First-principles data

zirconium titanate (ZrTiO4) in No. 113, (100) slab, t_film = 11.8 Å by DFT-LDA (remark: doubtful: it includes the strain energy of another functional's geometry) → E_surf 1.20 J m⁻²